Simulation summary

r²SCAN+rVV10 run on Ni₂RbSb₂Zn₄ (I4/mmm) finished: magnetic moment per atom = 0.0 μB/atom
DFT (r2SCAN) run on NpOsSi (Pnma) finished: magnetic moment per atom = 0.0 μB/atom